Calculated properties

## Hf₀.₅Zr₀.₅O₂:Sc (Pca2₁, 6.25% cation-site substitution, 1.56% of O sites vacant for charge balance), Hf₁₅Zr₁₅Sc₂O₆₃ SQS (one configuration), (111) film strained biaxially by +3%, collective polarization reversal with role reversal of polar and spacer layers
HSE06 on r2SCAN+rVV10 geometries results
remark: the band's highest image may be no saddle
calculated band gap (at the transition state): 5.19 eV

## vacancy-compensated Be-doped HfO₂ (monoclinic, P21/c) with 3.12% Be on cation sites and 1.56% vacancies on O sites, 0% biaxial strain relative to the polar phase's (001) plane, lowest-energy orientation for this phase, one Hf₃₁BeO₆₃ SQS cell
DFT (LDA) results
remark: not checked against measurements
calculated band gap (counting any defect levels): 3.69 eV

## cubic rocksalt (B1) AlN with zinc and silicon substituting 8.33% and 8.33% of the cations, respectively, unstressed, disorder represented by a single Al₄₀Zn₄Si₄N₄₈ quasirandom cell
DFT (LDA) results
remark: the same calculation in HSE06 missed its lab check
calculated band gap (counting any defect levels): 3.44 eV

## polar orthorhombic (Pca21) Hf0.5Zr0.5O2 with Ga on 6.25% of the cation sites and Ta on 6.25% of the cation sites, stress-free, one quasi-random Hf14Zr14Ga2Ta2O64 cell, lowest unconstrained path found for polarization reversal in 32 formula units
HSE06 on r2SCAN+rVV10 geometries results
calculated band gap (at the transition state): 5.53 eV

## polar orthorhombic (space group No. 29) HfO₂ co-substituted with La (12.5% of cation sites) and Ti (6.25% of cation sites) plus compensating O-site vacancies (3.12% of O sites), stress-free, single Hf₂₆La₄Ti₂O₆₂ special quasirandom structure, collective polarization reversal through the Pbcm intermediate with oxygen crossing the cation planes
HSE06 on r2SCAN+rVV10 geometries results
remark: the polar phase is strongly distorted; includes an atom's hop to another site
calculated band gap (at the transition state): 4.12 eV

## polar orthorhombic (Pca21) ZrO2 with Te on 3.12% of the cation sites, stress-free, one quasi-random Zr31TeO64 cell, lowest unconstrained path found for polarization reversal in 32 formula units
HSE06 on r2SCAN+rVV10 geometries results
calculated band gap (at the transition state): 4.61 eV

## Ti-alloyed polar Pca2₁ ZrO₂ with Ti on 6.25% of cation sites, (001) film, +3% biaxial strain, one Zr₃₀Ti₂O₆₄ SQS
HSE06 on r2SCAN+rVV10 geometries results
remark: not checked against measurements
calculated band gap (counting any defect levels): 4.79 eV

## t-ZrO₂:Gd (P42/nmc) with 12.5% Gd on the cation sublattice and 3.12% charge-compensating V_O on the O sublattice, 0% biaxial strain relative to the polar phase's (001) plane, lowest-energy orientation for this phase, one Zr₂₈Gd₄O₆₂ SQS cell
DFT (PBEsol) results
remark: not checked against measurements; the tetragonal cell is distorted, and is tetragonal only on average; 4f levels left out
calculated band gap (counting any defect levels): 3.85 eV